First-principles data

ordered CdTe0.5S0.5 (space group P3m1, no. 156) was studied in r2SCAN and r2SCAN+rVV10, where its highest polar longitudinal frequency equals 288 cm-1.
InAg3F6 (space group R-3c, no. 167) was studied in r²SCAN, where its highest polar longitudinal frequency equals 468 cm-1.
K6HgSe4 (space group P63mc) was studied in r2SCAN and r2SCAN+rVV10, where its highest polar longitudinal frequency equals 190 cm-1.
Within r2SCAN+U and HSE06, MgFeVP4O14 (space group P1, no. 1) is found to have a highest polar longitudinal frequency of 1286 cm-1.
La2NiGaO6 (space group P21/c) was studied in r2SCAN+U and HSE06, where its highest polar longitudinal frequency equals 682 cm-1.
Within r2SCAN+U and HSE06, α-Cr2SrO4 is found to have a highest polar longitudinal frequency of 696 cm-1.
SbP3O9 (space group Cc, no. 9) was studied in r²SCAN, where its highest polar longitudinal frequency equals 1328 cm-1.
Within r²SCAN, RbLiS (space group P4/nmm) is found to have a highest polar longitudinal frequency of 424 cm-1.
Pb2TiO7Se2ClF (space group P2_1, no. 4) was studied in r²SCAN, where its highest polar longitudinal frequency equals 892 cm-1.
Ba2S3 (space group I4_1md, no. 109) was studied in r2SCAN and r2SCAN+rVV10, where its highest polar longitudinal frequency equals 478 cm-1.
Within r²SCAN, Pb4Zr3TiO12 (PZT 75/25) (space group Pm, no. 6) is found to have a highest polar longitudinal frequency of 774 cm-1.
Within r²SCAN, FeSr2H6 (space group Fm-3m, no. 225) is found to have a highest polar longitudinal frequency of 1567 cm-1.